Calculated properties

compound	space group	theory	hyperbolic spectral bandwidth Δ(ħω) [eV]	mean imaginary part of the interband dielectric function from 800 to 2500 nm
tetragonal Fe2Ni9Zn	P4/mmm, #123	DFT-r2SCAN	0.00	36